{"compound": "CdHgZnTe3", "space_group": "P3m1", "method": "Stillinger-Weber (force field)", "remark": "without LO-TO splitting", "maximum zone-center phonon frequency (no LO-TO splitting) [cm^-1]": 264}